Simulation summary

According to PBEsol, GeSi5C5Sn (P3m1) (20 GPa) (remark: without LO-TO splitting) has a highest Γ-point phonon frequency of 971 cm⁻¹.
According to PBEsol, CuAg8 (I4/mmm) (remark: without LO-TO splitting) has a highest Γ-point phonon frequency of 169 cm⁻¹.
At the PBEsol level, rock-salt TiC (Fm-3m) (+1.5% uniaxial strain along [001]) (remark: without LO-TO splitting) shows a highest Γ-point phonon frequency of 545 cm⁻¹.
According to HISS, ScIrGa2 (Cmcm) (at 1.5 GPa) (remark: without LO-TO splitting) has a highest Γ-point phonon frequency of 243 cm⁻¹.